Simulation summary

AlCl3 adsorbed on the amorphous Al2O3 surface carrying 7.2 OH per square nanometre, coverage 0.90 per nm², intact by HSE06-D3//r2SCAN+rVV10 (remark: not checked against measurements; one small patch, and a learned potential made the glass; the surface is metastable, as it has a lower form; a bond of the surface opens) → ΔE<sub>ads</sub> relative to ½ Al<sub>2</sub>Cl<sub>6</sub>(g) -2.14 eV
gas-phase dissociative ionization e⁻ + SnCl3(dmae) → SnCl3 + dmae⁺ (rearranged) + 2 e⁻, dmae: 2-dimethylaminoethoxo by PBE0-D3(BJ)//ωB97X-D3(BJ) (remark: not checked against measurements) → thermochemical onset at 0 K 8.48 eV
clean Cu(100), ordered monolayer of the alkyne C14H26 (R-C≡CH → RCC* + ½ H2, R = dodecyl), surface density 4.51 molecules per nm², 2 in each cell by rev-vdW-DF2 (remark: this kind of calculation missed its lab check; such tilts were far too large) → average angle between the molecular tails and the surface normal 38.5 degrees
F-transfer step from adsorbed MoOF<sub>2</sub> to the Mo(111) surface, MoOF<sub>2</sub>* → MoOF* + F* by rev-vdW-DF2 (remark: this method missed its lab check) → activation energy (E<sub>a</sub>) relative to the adsorbed reactant state 0.23 eV
non-crystalline In–Ga–Zn oxide with [In]:[Ga]:[Zn] = 2:2:1, Zn atom (bonded to 5 O; 3.73 Å from the defect) at interstitial H (charge -1; as H on metal; nearest metals Ga at 1.7 Å, Zn at 1.7 Å, In at 3.0 Å, Ga at 3.0 Å and In at 3.2 Å) by DFT-r2SCAN (remark: such values missed their lab check; a learned potential made the glass; usually not the lowest form at this charge; includes a lasting rearrangement of the glass) → ⁶⁷Zn C_Q 30.3 MHz, η<sub>Q</sub> 0.15
gas-phase dissociative ionization e⁻ + GaH(OMe)2 → GaH(OMe) + OCH3⁺ (rearranged) + 2 e⁻ by ωB97M-V//ωB97X-D3(BJ) (remark: not checked against measurements) → thermochemical onset at 0 K 10.97 eV
CH<sub>3</sub>C(CH<sub>2</sub>)CH<sub>2</sub> surface species on an Al<sub>3</sub>Ta(110) slab with aluminum termination by optB88-vdW//rev-vdW-DF2 (remark: the same calculation in rev-vdW-DF2 missed its lab check) → formation energy relative to CH<sub>4</sub>(g) and H<sub>2</sub>(g) 2.53 eV
(101)-oriented α-cristobalite SiO<sub>2</sub> with a single-silanol surface concentration of 4.9 × 10¹⁴ cm⁻², O atom (in C4H11HfO3; bonded to H and Hf; accepting an H bond from O) of the adsorbed product of the step O-Hf(OEt)3* + H2O → O-Hf(OH)(OEt)2* + EtOH (earlier: Hf(OEt)4 monomer binds at O-H and loses OEt as EtOH), adsorbed at an areal density of 0.61/nm² by HSE06 ΔSCF on r2SCAN+rVV10 geometries (remark: not checked against measurements; the product may have lower forms) → XPS chemical shift of O 1s vs. O bonded to 2 H in H<sub>2</sub>O(g) -2.28 eV